Computed values

[LDA] Ga5P3AsSb (space group R3m) (remark: doubtful: it includes the strain energy of another functional's geometry): formation energy = -0.28 eV per atom
[r2SCAN] Li3Co4Ni2Ge3 (space group Imm2): formation energy = -0.18 eV per atom
[PBEsol] K2Na2SSe (space group P4mm): formation energy = -1.08 eV per atom
[r2SCAN+SOC] SrLuCuS3 (space group Cmcm): formation energy = -1.94 eV per atom
[LDA] Mg2Hg2STe3 (space group R3m) (remark: doubtful: it includes the strain energy of another functional's geometry): formation energy = -0.51 eV per atom
[r2SCAN] AlIn2P3 (space group P6_322): formation energy = -0.09 eV per atom
[MS2] niobium monosulfide (NbS) (space group P-6m2): formation energy = -0.96 eV per atom
[AM05] CoFePt2 (space group I-4m2) (remark: not the ground state): formation energy = -0.04 eV per atom
[PET-MAD-S 1.6 (machine-learned potential)] ZrNbN2 (space group Pmmn): formation energy = -1.55 eV per atom
[LDA] CdHg2Te3 (space group Cmc2_1): formation energy = -0.17 eV per atom
[r2SCAN] NaGaGeSeS3 (space group P1): formation energy = -0.81 eV per atom
[SevenNet-0 (machine-learned potential)] Zr2Ti3Ir (space group R-3m): formation energy = -0.41 eV per atom
[PET-OMat-S (machine-learned potential)] BaInAlGe2 (space group P3m1): formation energy = -0.31 eV per atom
[r2SCAN] CdZn7Te8 (space group P3m1): formation energy = -0.55 eV per atom
[PBEsol] Ta3In3Al2 (space group P-62m): formation energy = 0.11 eV per atom
[r2SCAN] Ti2S3Se (space group P-3m1) (remark: doubtful: it includes the strain energy of another functional's geometry): formation energy = -1.46 eV per atom
[HSE06] Ge4SeTe3 (space group Cmmm): formation energy = -0.04 eV per atom
[PBEsol] InAlB2As4 (space group Pmm2): formation energy = 0.09 eV per atom
[PBEsol] Ga7N2P4As (space group R3m): formation energy = -0.23 eV per atom
[LDA] LiNbSe3 (space group R3c) (remark: doubtful: it includes the strain energy of another functional's geometry): formation energy = -0.77 eV per atom
[vdW-DF-C09] CaLa2Al2 (space group Cmmm): formation energy = -0.23 eV per atom
[PBEsol] MgZn4S4Te (space group R3m): formation energy = -0.81 eV per atom
[vdW-DF2] SrYAl2Ga2 (space group Imm2): formation energy = -0.35 eV per atom
[OFR2] CaPt3P (space group P4mm): formation energy = -0.88 eV per atom
[r2SCAN] V4SiTe8 (space group F-43m) (remark: doubtful): formation energy = -0.44 eV per atom
[PBEsol] SbTe2 (space group C2/m): formation energy = -0.06 eV per atom
[PBEsol] NiAs-type IrSn: formation energy = -0.23 eV per atom
[r2SCAN+rVV10] HfNi2As2 (space group P-3m1): formation energy = -0.64 eV per atom
[PBEsol] BaPtSn2 (space group R-3m): formation energy = -0.76 eV per atom
[PET-MAD-S 1.6 (machine-learned potential)] Hg3MgSe2Te2 (space group R3m): formation energy = -0.49 eV per atom
[r2SCAN+D3(BJ)-ATM] La4AsPI4 (space group C2/m): formation energy = -1.98 eV per atom
[HSE06] Cd2GeSiBi4 (space group I-4): formation energy = 0.15 eV per atom